First-principles data

[r2SCAN+SOC] rhombohedral Ag3Al (R-3m, no. 166) (remark: doubtful): N(E) within ~0.2 eV of EF = 0.234 states/eV per atom, avg. Fermi velocity vF = 10.42 10⁵ m/s
[WC] tetragonal Zr3ScCd4 (I4mm, no. 107): N(E) within ~0.2 eV of EF = 0.573 states/eV per atom
[GGA-PBEsol] V3Ru (Immm): N(E) within ~0.2 eV of EF = 0.647 states/eV per atom, avg. Fermi velocity vF = 4.476 10⁵ m/s
[SCAN] monoclinic GeSbTe3 (P21/m, no. 11) (remark: doubtful): N(E) within ~0.2 eV of EF = 0.547 states/eV per atom